Computed values

[rev-vdW-DF2] reaction Ti(N(CH3)2)3(Cp)* → Ti(cyclo[CCHCHCHCH])(N(CH3)2)3* + H* on Si-terminated C49-TiSi2(021) (axes a < c < b) (remark: this method missed its lab check): activation energy from the adsorbed reactant = 0.82 eV, Ea,app (from the gas-phase reactant) = -0.41 eV
[rev-vdW-DF2] the reaction CH3CH2CH3* → CH3CH2CH2* + H* on Si-terminated Mo3Si(110) (remark: this method missed its lab check; the barrier may be too low, as DFT didn't follow the whole path): activation energy from the adsorbed reactant = 1.11 eV, Ea,app (from the gas-phase reactant) = 0.74 eV
[optB88-vdW//rev-vdW-DF2] Si(CH3)(OC(CH3)(CHC(CH3)(O)))* → SiOC(CH3)(CHC(CH3)(O))* + CH3* on Mo(110) (remark: the same calculation in rev-vdW-DF2 missed its lab check): activation energy from the adsorbed reactant = 1.23 eV
[r2SCAN+rVV10//rev-vdW-DF2] hydrogen transfer from adsorbed BHN(C(CH3)(NCH3))(CH3) to the Cu(111) surface leaving adsorbed BN(C(CH3)(NCH3))(CH3) (remark: the same calculation in rev-vdW-DF2 missed its lab check): activation energy from the adsorbed reactant = 0.32 eV
[RPBE//rev-vdW-DF2] loss of one H atom from adsorbed AlH3F to the Ru(0001) surface, leaving AlH2F* and H*: activation energy from the adsorbed reactant = 0.10 eV
[optB88-vdW//rev-vdW-DF2] the reaction CH3CHC(O)CHCHCHCH* → CH3CHC(O)CHCHCHC* + H* on Ir(111) (remark: the same calculation in rev-vdW-DF2 missed its lab check): activation energy from the adsorbed reactant = 0.61 eV
[optB88-vdW//rev-vdW-DF2] the reaction Cu(Cp)* → Cu(cyclo[CCHCHCHCH])* + H* on Al-terminated θ-CuAl2(001) (remark: the same calculation in rev-vdW-DF2 missed its lab check): activation energy from the adsorbed reactant = 1.41 eV
[rev-vdW-DF2] the reaction SiH2CH3* → CH3* + SiH2* on Ni(111) (remark: this method missed its lab check): activation energy from the adsorbed reactant = 1.00 eV